First-principles data

[r2SCAN] CuInAl₄S₈ (R3m): static dielectric constant = 11.4
[r2SCAN] LaGa(PO₄)₂ (P3̄): static dielectric constant = 17.3